{"formula": "beryllium orthosilicate (Be2SiO4)", "sg": "R-3", "xc": "DD-r²SCANH", "excess of the least direct gap over the band gap by DD-r2SCANH [eV]": 0.06}
{"formula": "SnNa2GeI3Br3", "sg": "P21/m", "xc": "DD-r²SCANH with spin-orbit coupling", "excess of the least direct gap over the band gap by DD-r2SCANH [eV]": 0.13}